We ran ωB97M-V//PBE0-D3(BJ) on the gas-phase reaction Ti(CF3)(NMe2)3 → Ti(CF3)(NMe2)2 + NMe2 (remark: not checked against measurements; unsure, as CCSD(T) disagrees; a species has a lower, rearranged form) and found that its bond dissociation enthalpy at 298 K is 342.6 kJ/mol, its Gibbs energy of reaction at 298 K and 1 bar is 275 kJ/mol, its Gibbs energy of reaction at 500 K and 1 bar is 230 kJ/mol and its Gibbs energy of reaction at 700 K and 1 bar is 186 kJ/mol.
When wurtzite ZnO with Ca on 8.33% of the cation sites (stress-free, one quasi-random Zn44Ca4O48 cell) is calculated with DFT-LDA (remark: not checked against measurements), the longitudinal sound speed along c at open circuit is 6.31 km/s.
We ran transition-state theory on optB88-vdW//r2SCAN+rVV10 on the reaction [C6H6N]* + HfCpCl3 → Cl* + [C6H6N]Hf(C5H5)Cl2 (HfCpCl3 = trichloro(cyclopentadienyl)hafnium) at a full inhibitor layer of aniline (bound by aniline → C6H6N* + ½ H2; 5.4 per nm²), less one molecule per cell, on Cu(111) (clean surface) (A = 1.48 nm², P = 10 Pa) (remark: not checked against measurements; a lower path may exist; with estimated vibrations) and found that its log10 of the net rate per site in s⁻¹, ignoring competing reactions (150 °C) is -26.3, its log10 of the net rate per site in s⁻¹, ignoring competing reactions (250 °C) is -21.5 and its log10 of the net rate per site in s⁻¹, ignoring competing reactions (350 °C) is -18.2.
We ran r2SCAN-D4/SMD//B3LYP-D4 on the reaction of HF with SiF3–OSiF3 (model compound for SiO2) that cleaves the Si–O linkage in aqueous solution (3 additional explicit water molecules, 1 M etchant, associative mechanism) (remark: this method missed its lab check) and found that its Gibbs energy barrier at 25 °C (largest rise from the reactants or any minimum reached first) is 21.7 kJ/mol and its log10 of the Eyring rate per bond in s⁻¹ (25 °C, 1 mol/L of etchant) is 9.0.
When a Si atom (in SiH; bonded to H, and to 3 Ru of the surface; one of 2 alike) of reacted Si2H6 (split into H2Si2 (on Ru) and 4 × H (on Ru)) on bare Ru(0001) slab (adsorption density 0.99 nm⁻²) is calculated with r2SCAN ΔSCF on r2SCAN+rVV10 geometries (remark: not checked against measurements; other products may be lower), the core-level Si 2p3/2 binding-energy shift (relative to Si bonded to 3 H and Si in gaseous Si2H6, after adding the adsorbate-free surface's work function) is -2.17 eV, the initial-state part of the Si 2p3/2 shift (relative to Si bonded to 3 H and Si in gaseous Si2H6, after adding the adsorbate-free surface's work function) is 1.19 eV and the final-state (screening) part of the Si 2p3/2 shift (relative to Si bonded to 3 H and Si in gaseous Si2H6, after adding the adsorbate-free surface's work function) is -3.36 eV.
We ran r2SCAN molecular dynamics on one impact of a neutral 50 eV Ar atom on Si(100)-(2×1) surface with all dimers doubly occupied by Br (one per dimer atom) (incident along the normal, aimed at a point 0.1 Å from the highest atom, which is Br, on a line that passes 0.10 Å from Br 2.1 Å above the top and 0.70 Å from Si at the top, slab at 0 K, depths below the host's highest atom, negative above it) (remark: one trajectory, not a mean) and found that its gain in potential energy (at 43.5 fs) is 5.44 eV, its gain in potential energy (at 83.9 fs) is 18.52 eV and its gain in potential energy (at 588.8 fs) is 18.44 eV.
We ran RPBE//rev-vdW-DF2 on the reaction CHCHCHCC* + O* → CCHCHCC* + OH* on the Mo(111) surface (remark: not checked against measurements) and found that its reaction energy (each species adsorbed separately) is 0.44 eV.
When an O vacancy holding one H in amorphous In-Ga-Zn oxide (In:Ga:Zn = 2:1:3) (mean over sites) is calculated with HSE06 (relaxed in HSE06) (remark: a learned potential made the glass; not checked against measurements; the RPA puts such levels lower in energy; leaves out sites that trap nothing, so probably too deep for the whole film; some of its traps are shallow in r2SCAN, and may ionise in a larger cell), the transition level below conduction band (+1/-1) is -0.78 eV.
When a F-on-O substitution in argutite (germania) (+1 charge state, 1 × 10²⁰ defects per cm³, at 300 K within the relaxation time approximation, excluding scattering by free carriers) is calculated with r2SCAN + T-matrix and Boltzmann transport (remark: this method missed its lab check on dopants that give free carriers; the defect's scattering is probably a little low), the phonon frequency (below which 50% of the heat is carried) is 3.9 THz and the phonon mean free path (below which 50% of the heat is carried) is 72 nm.
We ran PBEsol on HSE06 geometries on a Si dangling bond (backed by three Si) (charge 0; spin moment 1 μB; 0.7 Å into the Si from the Si/SiO2 interface at the channel's lower face; nearest its centre are Si at 0.0 Å, Si at 2.3 Å and Si at 2.3 Å) in a stack of Al-doped HfO2/SiO2 bilayer on the Si(001) substrate (remark: atoms' shifts narrowly missed their lab check; one small model of the interface) and found that its initial-state Si 2p binding-energy shift caused by the defect (one atom 3.7 Å from the defect's centre) is 0.00 eV, its initial-state Si 2p binding-energy shift caused by the defect (mean over 2 atoms 3.8 Å from the defect's centre) is 0.01 eV, its initial-state Si 2p binding-energy shift caused by the defect (one atom 3.9 Å from the defect's centre) is 0.00 eV, its initial-state Si 2p binding-energy shift caused by the defect (mean over 2 atoms 4.0 Å from the defect's centre) is 0.01 eV and its initial-state O 1s binding-energy shift caused by the defect (one atom 4.0 Å from the defect's centre) is 0.00 eV.
When diethyl disulfide adsorbed on amorphous HfO2 with 6.7 OH per 100 Å² of surface (slab cell with a surface area of 1.19 nm²) is calculated with HSE06-D3(BJ)//r2SCAN+rVV10 (remark: not checked against measurements; one patch of a glass that a learned potential made), the molecular adsorption energy (negative if bound) is -1.46 eV.
When a vacancy on the O sublattice in bixbyite indium(III) oxide (N↑ − N↓ equivalent to 0 μB at q = +2 and 1 μB at q = +1) is calculated with HISS (remark: this method missed its lab check), the transition level above valence band (+2/+1) is 3.23 eV and the transition level below conduction band (+2/+1) is 0.32 eV.
We ran r2SCAN+rVV10 on the reaction [C2H3O2]* + Hf(NMe2)4 → NMe2* + [C2H3O2]Hf(NMe2)3* (Hf(NMe2)4 = tetrakis(dimethylamido)hafnium) at a full inhibitor layer of acetic acid (bound by AcOH + OH* → C2H3O2* + H2O; 4.5 per nm²), less one molecule per cell, on m-ZrO2(-111) hydroxylated with 4.5 bridging OH nm⁻² (slab cell with a surface area of 1.33 nm²) (remark: not checked against measurements; an unconfirmed saddle) and found that its transition-state energy (relative to the separated reactants) is 0.12 eV and its activation barrier (from the adsorbed state) is 1.21 eV.
We ran binary-encounter-Bethe (BEB) theory on Hartree-Fock orbitals with an ωB97M-V threshold on gaseous ZrCl3(NMe2) (name: trichloro(dimethylamido)zirconium) (remark: not checked against measurements; Hartree-Fock's electronic state may differ from DFT's) and found that its total electron-impact ionization cross section at 10 eV is 0.109 Å², its total electron-impact ionization cross section at 12 eV is 0.400 Å², its total electron-impact ionization cross section at 15 eV is 2.14 Å², its total electron-impact ionization cross section at 20 eV is 6.81 Å², its total electron-impact ionization cross section at 30 eV is 13.3 Å² and its total electron-impact ionization cross section at 50 eV is 18.7 Å².
When the reaction Al(iPr-amd)I* → Al(iPr-amd)* + I* on Al/Co-terminated CoAl(110) (iPr-amd: N,N'-diisopropylacetamidinate) is calculated with r2SCAN+rVV10//rev-vdW-DF2 (remark: the same calculation in rev-vdW-DF2 missed its lab check; a bond is so stretched that an adsorbate may be little more than its pieces; the slab's lower magnetic state isn't used), the activation barrier from the adsorbed reactant is 0.50 eV.
We ran B2GP-PLYP-D3(BJ)//ωB97X-D3(BJ) on the gas-phase dissociative ionization e⁻ + ScMe2 → ScMe + CH3⁺ + 2 e⁻ (remark: not checked against measurements) and found that its thermochemical threshold energy at 0 K is 12.33 eV.
We ran LAK on cubic BiNiZr (space group F-43m) (r2SCAN lattice parameters and atomic positions) and found that its ballistic conductance per area (across the (001) plane) is 0.542 ×10¹⁵ S/m², its ballistic conductance per area (across the (110) plane) is 0.585 ×10¹⁵ S/m² and its ballistic conductance per area (across the (111) plane) is 0.613 ×10¹⁵ S/m².
We ran HSE06-D3//r2SCAN+rVV10 on BCl3 adsorption on clean P6_3mc ZnO(10-10) (0.75 intact molecules per nm²) (remark: not checked against measurements; at best metastable, as a reacted form is lower in r2SCAN+rVV10) and found that its adsorption energy (negative if bound) is -2.77 eV.
We ran r2SCAN+rVV10 on Sc-doped polar orthorhombic HfO2 (Pca2₁) with Sc on 6.25% of cation sites and charge-compensating vacancies on 1.56% of O sites (film orientation (111), -1% biaxial strain, Hf30Sc2O63 simulation cell, one quasi-random structure) and found that its density is 10.220 g/cm³ and its effective polar phonon frequency is 319 cm-1.
When an In atom (bonded to 5 O; 3.59 Å from the defect) at an O vacancy holding two H (charge 0; as two H on metals; the missing O was bonded to 2 In and 2 Zn; nearest metals Zn at 2.1 Å, In at 2.2 Å, Zn at 2.6 Å, In at 3.2 Å and Ga at 3.4 Å) in underdense amorphous InGaZnO4 of density 5.24 g/cm³ is calculated with DFT (r2SCAN) (remark: such values missed their lab check, which had only other elements; a learned potential made the glass; includes a lasting rearrangement of the glass), the quadrupole coupling C_Q of ¹¹⁵In is -200 MHz and the field-gradient asymmetry η is 0.77.
When ZrO2:(Lu,Nb) in the polar Pca2₁ phase, on 12.5% and 12.5% of cation sites respectively (zero pressure, single Zr24Lu4Nb4O64 SQS realization, lowest switching path found with all atoms free to move independently, 32 f.u.) is calculated with DFT (PBEsol) (remark: not checked against measurements), the switching barrier is 25.8 meV per formula unit.
We ran r2SCAN on r2SCAN+rVV10 geometries on a head-to-tail 90° (011) domain wall in Pca2_1 HfO2 containing the Y_Hf–V_O defect complex (a twin that exchanges b and c, by the operation (a,c,b), charge +1, defect at (0, 0, 0) and (0.25, -0.25, -0.25) of the non-polar parent's cell, 3-fold O site, one defect per 74 Å² of wall, wall moving with oxygen staying in its cation tetrahedron) (remark: not checked against measurements; the periodic cell distorts the wall's potential step; the wall slides freely from some places; only estimated from the clean wall's barrier; uncorrected for its images' field, which can attract the wall) and found that its highest overall climb for the wall to pass the defect (easier direction) is 0.730 eV and its highest overall climb for the wall to pass the defect (harder direction) is 0.731 eV.
When the reaction of HF with Si(OH)3–OSi(OSiH3)3 (model compound for SiO2) that cleaves the Si–O linkage in aqueous solution (microsolvated by 3 extra waters, 1 mol/L etchant, associative route, not the most favorable path found) is calculated with ωB97M-V/SMD//B3LYP-D4 (remark: this method missed its lab check), the Gibbs energy barrier at 25 °C (largest rise from the reactants or any minimum reached first) is 59.9 kJ/mol.
We ran DFT (PBEsol) on randomly distributed Al vacancies in trigonal Al3Ni2 (space group P-3m1) (5% of Al sites, equivalent to 3.0 per 100 total lattice sites) and found that its density is 4.82 g/cm³ and its volume change from the perfect crystal with as many sites (uncertain by 0.5 points or more) is -0.6 %.
When the O⁻ + OsOF2⁺ ion-pair channel of gas-phase OsO2F2 under electron impact is calculated with PBE0-D3(BJ)//ωB97X-D3(BJ) (remark: not checked against measurements), the thermochemical threshold energy at 0 K is 13.07 eV.
When HfCp2Me2 adsorbed on 4H-SiC(0001), with one OH on each top Si atom (1.02 intact molecules per nm²) is calculated with r2SCAN+rVV10 (remark: an idealized termination), the net Bader charge on the adsorbate is 0.01 e and the vacuum level shift on adsorption is 0.20 eV.
When an H atom (neighbours Zn at 1.64 Å (which has 4 O), In at 1.85 Å (5 O), Zn at 2.09 Å (3 O); nearest O at 2.66 and 2.68 Å; H at 2.23 Å) at an O vacancy holding two H (charge 0; as two H on metals; the missing O was bonded to 1 In and 3 Zn; nearest metals Zn at 1.9 Å, Zn at 1.9 Å, In at 2.1 Å, Zn at 2.2 Å and In at 3.6 Å) in amorphous In-Ga-Zn oxide (In:Ga:Zn = 5:1:6) is calculated with DFT (r2SCAN) (remark: such values missed their lab check, which had only other elements; a learned potential made the glass), the quadrupole coupling C_Q of ²H is 0.072 MHz and the field-gradient asymmetry η is 0.46.
When an O atom (bonded to 1 Ga and 2 Zn; 3.67 Å from the defect) at interstitial H (charge +1; as a hydroxyl; nearest metals Zn at 2.2 Å, Ga at 2.4 Å, In at 2.5 Å, In at 2.8 Å and In at 2.9 Å) in amorphous In-Ga-Zn oxide (In:Ga:Zn = 5:1:3) is calculated with DFT (r2SCAN) (remark: not checked against measurements; a learned potential made the glass; without the cell's charged background, about 0.2 eV higher per unit of positive charge; with the core hole its sign may differ), the initial-state O 1s binding-energy shift (relative to its element's mean in the defect-free film) is 0.13 eV and the initial-state O 1s binding-energy shift (relative to the same atom without the defect) is 0.13 eV.
When an N atom (bonded to 2 C and Ga; one of 3 alike) of gaseous tris(dimethylamido)gallium (Ga(NMe2)3) (isolated gas-phase molecule) is calculated with HSE06 ΔSCF on r2SCAN+rVV10 geometries (remark: its lab check passed, but lacked some of these elements), the core-level N 1s binding energy (from the vacuum level, calibrated to one measured line) is 403.57 eV and the core-level N 1s binding-energy shift (relative to N bonded to 3 H in gaseous NH3) is -1.95 eV.
We ran optB88-vdW//rev-vdW-DF2 on the reaction Ta(NH)Br* → Ta(NH)* + Br* on N-terminated ε-TaN(10-11) (remark: the same calculation in rev-vdW-DF2 missed its lab check) and found that its activation barrier from the adsorbed reactant is 0.45 eV.
We ran DFT (PBEsol) on migration of the Pt_Rh–V_Rh pair in cubic rhodium metal (space group Fm-3m) (path: the lowest for long-range travel) and found that its migration barrier is 2.03 eV.
When Mo(CO)6 adsorbed on a full inhibitor layer of methanesulfonic acid (bound by MeSO3H + OH* → CH3SO3* + H2O; 3.4 per nm²) on amorphous SiO2 with 4.1 OH per 100 Å² of surface (A = 1.45 nm², P = 10 Pa) is calculated with transition-state theory on ωB97M-V//r2SCAN+rVV10 (remark: not checked against measurements; one patch of a glass that a learned potential made; the slab has a lower form; with estimated vibrations), the log10 of the equilibrium fractional coverage by the intact molecule, ignoring reactions (250 °C) is -6.8.